With DFT (LDA), we obtain for B3N2P in No. 119 an enthalpy of formation of -0.80 eV/atom.
With vdW-DF2, we obtain for ordered Mg0.25Zn0.75Se0.5Te0.5 in No. 156 (-1.2% (0001) biaxial strain) a strain energy per atom of 2.259 meV per atom and a mean in-plane stress (negative in compression) of -0.990 GPa.
Calculations on HfNb2N in No. 129 (+3% (001) biaxial strain) with DFT-r2SCAN (remark: doubtful: the average over energy may be far from the value at the Fermi level itself, and can even change the other way) yield an average DOS within approximately ±0.2 eV of the Fermi level of 0.629 states/eV per atom.
With TM, we obtain for ordered Cd0.25Hg0.75S in No. 215 an atomic volume of 25.8 A^3/atom.
With HISS, we obtain for TaGeSb in No. 129 a calculated bandgap energy of 0.00 eV.
With r²SCAN+D3(BJ)-ATM, we obtain for Nb2Ir3Pt3 in No. 69 an enthalpy of formation of -0.62 eV/atom.
With DFT-HSE06, we obtain for indium monoarsenide (InAs) in No. 87 a calculated bandgap energy of 0.00 eV. Measurements on InAs (phase not stated) find a band gap of 0.36 eV (typical value).
With DFT-r2SCAN, we obtain for Zr2BS MAX phase an ab-plane electron-phonon resistivity at 300 K of 20.10 uOhm cm, a phonon-limited resistivity along the c axis at 300 K of 160.5 uOhm cm, a total EPC strength λ of 0.384 and a mean free path of electrons at 300 K of 5.836 nm.